Formula & Case & Theory & Remark & Bader charge q of the aluminum atom [e] & Total ligand charge from Bader analysis [e] & Δz of the Al atom (positive outward) [Å] & Shortest surface bond of the Al atom [Å] & CN of Al to the surface (remaining bonds, excluding ligands) \\
\hline
α-AlF₃(011̄2) at the hexacoordinated surface site & top Al atom (originally bonded to 6 F) carrying 2 NMe3, 1.92 nm² supercell & r2SCAN+rVV10 & a state may be metastable & 2.60 & 0.16 & 2.32 & 1.86 & 3 \\